Calculated properties

otherwise clean Si0.5Ge0.5(001)-2×1, strained to the lattice of Si (−2.0%), reaction SnH2* → SnH* + H* (decomposition of an adsorbed fragment; the group's H moves to a surface Ge atom that is bonded to its site) bridging neighbouring atoms of two dimers in one row (Si and Si), 2.36 nm² cell | RPBE//r2SCAN+rVV10 (remark: not checked against measurements; a state with two lone dangling bonds may have a lower, spin-polarized form; one random arrangement of the alloy) | reaction energy: -0.12 eV
amorphous hydrogenated silicon carbide (a-SiC:H) containing 42 at.% hydrogen (Si40C44H60 model), reaction Si-C + H2S → Si-SH + H-C of one molecule with one Si-C bond, at one 1.88 Å bond picked as typical, with the attacked Si bonded to 4 C, and the leaving C to 2 H and 2 Si at angles of 107°, 108° and 111° to the bond | r2SCAN on r2SCAN+rVV10 geometries (remark: the same calculation in r2SCAN+rVV10 missed its lab check on reaction energies; the glass is a bond-switching model) | reaction energy (from the free gas and the empty glass, negative if favourable): 2.01 eV
otherwise clean GaP(110), reaction Ga(C2H5)2* → GaC2H5* + H* + C2H4(g) (β-hydride elimination; the group's β H atom goes to a surface Ga atom that is three or more bonds from its site) at two bonded surface atoms (Ga-H and P-Ga(C2H5)2), 1.25 nm² cell | r2SCAN+rVV10 (remark: not checked against measurements) | reaction energy (to the separated products): 1.42 eV | reaction energy (to the adsorbed products, before desorption): 0.75 eV | desorption energy of the gaseous product: 0.68 eV
the reaction CH3I* → CH3* + I* on Al-terminated Ni2Al3(10-11) | optB88-vdW//rev-vdW-DF2 (remark: not checked against measurements) | reaction energy (each species adsorbed separately): -2.44 eV
surface reaction CH3OH_ads → CH2OH_ads + H_ads on Rh(111) with 11.9 × 10¹⁴ cm⁻² of preadsorbed O, 1.01 nm² cell | optB88-vdW//rev-vdW-DF2 (remark: not checked against measurements; the layer rearranges into a higher form than its reference, and a lower one may exist) | reaction energy (each species adsorbed separately): 0.88 eV
Ge(110) with one H on each top Ge atom, etch step (*Ge)GeF3 + F(g) → *Ge• + GeF4(g) (F• breaking the last Ge-Ge back bond; once the site has reacted with 2 HF), 1.36 nm² cell | RPBE//r2SCAN+rVV10 (remark: not checked against measurements) | reaction energy (from the separated reactants to the separated products): -4.29 eV | reaction energy (from the separated reactants to the adsorbed products, before desorption): -4.03 eV | desorption energy of the gaseous product: -0.26 eV
non-crystalline La2Si2O7, reaction Si-O + HBr → Si-Br + H-O of one molecule with one Si-O bond, at one 1.68 Å bond picked for a low transition state, with the attacked Si bonded to 4 O, and the leaving O to 2 Si and 1 La at angles of 115° and 122° to the bond | r2SCAN on r2SCAN+rVV10 geometries (remark: the same calculation in r2SCAN+rVV10 missed its lab check on reaction energies; a learned potential made the glass; other bonds change too; the search is unsure in glasses with a metal; the molecule splits at another bond first) | reaction energy (from the free gas and the empty glass, negative if favourable): 1.15 eV
hydrogen-free a-SiOC containing 9 at.% carbon (Si42C10O64 cell), reaction Si-O + HBr → Si-Br + H-O of one molecule with one Si-O bond, at one 1.63 Å bond picked as typical, with the attacked Si bonded to 4 O, and the leaving O to 2 Si at an angle of 134° to the bond | PBE0-D3(BJ) on r2SCAN+rVV10 geometries (remark: the same calculation in r2SCAN+rVV10 missed its lab check on reaction energies; the glass is a bond-switching model; the attacked bond doesn't fully break) | reaction energy (from the free gas and the empty glass, negative if favourable): 1.21 eV
the reaction CH3OH* → CH2OH* + H* on Ir(111) precovered with 1.9 (Cp) per nm², 1.61 nm² cell | r2SCAN+rVV10//rev-vdW-DF2 (remark: not checked against measurements; the layer has a lower arrangement that the search missed) | reaction energy (each species adsorbed separately): -0.42 eV
elementary step NH2NH* + * → NH2* + NH* on Pt(111) | RPBE//rev-vdW-DF2 (remark: not checked against measurements) | reaction energy (each species adsorbed separately): -0.72 eV
amorphous InGaZnO4, reaction Ga-O + CH3OH → Ga-OCH3 + H-O of one molecule with one Ga-O bond, at one 1.91 Å bond picked for a low transition state, with the attacked Ga bonded to 5 O, and the leaving O to 2 Ga and 1 In at angles of 104° and 105° to the bond | rev-vdW-DF2 on r2SCAN+rVV10 geometries (remark: the same calculation in r2SCAN+rVV10 missed its lab check on reaction energies; a learned potential made the glass; other bonds change too; the search is unsure in glasses with a metal) | reaction energy (from the free gas and the empty glass, negative if favourable): 0.88 eV
the reaction cyclo[CH2CH2CH2CH2CH2CH2CHCH]* → cyclo[CH2CH2CH2CHCH2CH2CHCH]* + H* on Al/Cu-terminated η2-CuAl(001) (axes b < c < a) | optB88-vdW//rev-vdW-DF2 (remark: not checked against measurements) | reaction energy (each species adsorbed separately): 0.36 eV
hydroxylated α-Al2O3 substrate, (0001) face, bridging OH site density 15.3 nm⁻², reaction O-H* + CoCp(CO)2 → O-Co(CO)2* + CpH (first ligand exchange), 1.37 nm² cell | ωB97M-V//r2SCAN+rVV10 (remark: not checked against measurements; other bonds change too) | reaction energy (from the separated reactants to the separated products): 0.72 eV
surface reaction SiClI2_ads → SiClI_ads + I_ads on NiSi(010) terminated by both Ni and Si atoms (axis convention b < a < c) | rev-vdW-DF2 (remark: not checked against measurements) | reaction energy (each species adsorbed separately): -0.91 eV
HI(a) → H(a) + I(a) on the Mo(110) surface predosed with bromine to a coverage of 6.2 atoms/nm², 1.12 nm² cell | r2SCAN+rVV10//rev-vdW-DF2 (remark: not checked against measurements) | reaction energy (each species adsorbed separately): -2.43 eV
the reaction acac* → CH3C(CH)O* + CH3CO* on Al/Ru-terminated RuAl(110), acac: acetylacetonate | rev-vdW-DF2 (remark: not checked against measurements) | reaction energy (each species adsorbed separately): -0.35 eV
dissociation of adsorbed SiF2N(CH3)2 into adsorbed SiFN(CH3)2 and F on the Co/Si-terminated CoSi2(110) surface | r2SCAN+rVV10//rev-vdW-DF2 (remark: not checked against measurements; the surface itself rearranges) | reaction energy (each species adsorbed separately): 0.71 eV
reaction CpZrCl3* + AlCl3* → CpZrCl2* + AlCl4* on the Al-terminated ZrAl3(110) surface (D0_23 structure) | rev-vdW-DF2 (remark: this method puts whole depositions too far uphill) | reaction energy (each species adsorbed separately): -0.08 eV
otherwise H-covered 4H-SiC(000-1) with bilayer steps, reaction SiH2Cl* + H* → SiH2* + HCl(g) (elimination from an adsorbed fragment; the group's Cl leaves with the other site's H, and its Si atom bonds to that site) at an atom of a step's edge and a top atom bonded to it (Si-SiH2Cl and C-H), 2.62 nm² cell | ωB97M-V//r2SCAN+rVV10 with a CCSD(T) cluster correction (remark: not checked against measurements) | reaction energy (to the separated products): 3.06 eV | reaction energy (to the adsorbed products, before desorption): 2.80 eV | desorption energy of the gaseous product: 0.25 eV
silanol-terminated SiO2(101) in the α-cristobalite structure, α_OH = 4.9 OH/nm² (single silanols only), reaction O-SiMe3* + Zr(NMe2)4 → O-Zr(NMe2)3* + SiMe3(NMe2) (inhibitor's displacement; following O-H* + SiMe3(NMe2) → O-SiMe3* + HNMe2; the grafted Si is bonded to one O of the surface), 1.63 nm² cell | HSE06-D3(BJ)//r2SCAN+rVV10 (remark: not checked against measurements; other bonds change too) | reaction energy (from the separated reactants to the separated products): -1.91 eV | reaction energy (from the separated reactants to the adsorbed products, before desorption): -1.25 eV
non-crystalline Nb2O5, reaction Nb-O + HBr → Nb-Br + H-O of one molecule with one Nb-O bond, at one 1.91 Å bond picked as typical, with the attacked Nb bonded to 5 O, and the leaving O to 2 Nb at an angle of 151° to the bond | PBE0-D3(BJ) on r2SCAN+rVV10 geometries (remark: the same calculation in r2SCAN+rVV10 missed its lab check on reaction energies; a learned potential made the glass; other bonds change too; the search is unsure in glasses with a metal; the molecule splits at another bond first; the attacked bond doesn't fully break) | reaction energy (from the free gas and the empty glass, negative if favourable): 0.18 eV
mono-Cl-terminated Si(100)-(2×1) (one Cl bonded to each dimer atom), etch step (*Si)2(*SiCl)SiCl + Cl(g) → (*Si)(*SiCl)SiCl2 + *Si• (Cl• breaking the Si-Si back bond; biaxially strained by -2%), 1.14 nm² cell | RPBE//r2SCAN+rVV10 (remark: not checked against measurements; its electronic state is in doubt; without the halogen atom's spin-orbit coupling) | reaction energy (from the separated reactants to the product): -0.61 eV
the reaction AlH3Cl* → AlH2Cl* + H* on Al/Cu-terminated θ-CuAl2(101) | RPBE//rev-vdW-DF2 (remark: this method puts whole depositions too far uphill) | reaction energy (each species adsorbed separately): -0.51 eV
Al(CH3)2Cl* → Al(CH3)2* + Cl* on Ni-precovered Al/Ni-terminated NiAl(110) (22.4 Ni/nm²), 0.94 nm² cell | r2SCAN+rVV10//rev-vdW-DF2 (remark: this method puts whole depositions too far uphill; the surface itself rearranges; may include the slab's own magnetism; the program warned about an electronic state; the layer rearranges into a higher form than its reference, and a lower one may exist; an adsorbed state may be short-lived; the layer rearranges into a lower form than its reference) | reaction energy (each species adsorbed separately): 0.06 eV
dissociation of adsorbed Hf(NH3)Br2 into adsorbed Hf(NH2)Br2 and H on the Hf/N-terminated HfN(100) surface | r2SCAN+rVV10//rev-vdW-DF2 (remark: this method puts whole depositions too far uphill) | reaction energy (each species adsorbed separately): -1.34 eV
β-Si3N4(0001) slab covered with 6.0 F/nm² and 6.0 NH/nm², etch step (*N)2SiF2 + H2O(g) → (*N)SiF2(OH) + *NH (H2O breaking the Si-N back bond; once the site has reacted with 1 HF; the site also has a dative bond to *NH2), 1.50 nm² cell | rev-vdW-DF2//r2SCAN+rVV10 (remark: not checked against measurements; other bonds change too) | reaction energy (from the separated reactants to the product): -1.06 eV | reaction energy (from the separated reactants to the product, at the best site found): -1.22 eV
MoO2Br_ads → MoO2_ads + Br_ads on silicon-terminated Mo5Si3(110) | rev-vdW-DF2 (remark: this method puts whole depositions too far uphill) | reaction energy (each species adsorbed separately): 0.05 eV
W(110) clean surface, reaction NMe2* + H* → HNMe2 (ligand's removal by adsorbed hydrogen; following HNMe2 → NMe2* + H*), 1.13 nm² cell | RPBE//r2SCAN+rVV10 (remark: not checked against measurements) | reaction energy (to the separated products): 1.04 eV
amorphous Zr2Al2O7, reaction Al-O + H2 → Al-H + H-O of one molecule with one Al-O bond, at one 1.83 Å bond picked as typical, with the attacked Al bonded to 5 O, and the leaving O to 2 Al and 1 Zr at angles of 105° and 152° to the bond | r2SCAN on r2SCAN+rVV10 geometries (remark: the same calculation in r2SCAN+rVV10 missed its lab check on reaction energies; a learned potential made the glass; other bonds change too; the search is unsure in glasses with a metal) | reaction energy (from the free gas and the empty glass, negative if favourable): 1.64 eV
the reaction Al(CH3)3* → Al(CH3)2* + CH3* on Al/Ir-terminated IrAl(110) precovered with 2.9 CH2CHCH2 per nm², 1.02 nm² cell | r2SCAN+rVV10//rev-vdW-DF2 (remark: this method puts whole depositions too far uphill; a bond is so stretched that an adsorbate may be little more than its pieces; an adsorbed state may be short-lived; it may split as it lands) | reaction energy (each species adsorbed separately): -0.54 eV
monoclinic HfO2(001) hydroxylated to 7.6 bridging OH/nm², reaction O-H* + O-SiH3* → (O)2SiH2* + H2 (later ligand exchange; following O-H* + SiH3(NiPr2) → O-SiH3* + HNiPr2; the grafted Si is bonded to one O of the surface), 1.06 nm² cell | HSE06-D3(BJ)//r2SCAN+rVV10 (remark: not checked against measurements) | reaction energy (to the separated products, at the best site found): -0.68 eV
SiHN(CH3)2(a) → N(CH3)2(a) + SiH(a), Ti5Si3(0001), Si/Ti termination | rev-vdW-DF2 (remark: not checked against measurements; the program warned about an electronic state) | reaction energy (each species adsorbed separately): -0.05 eV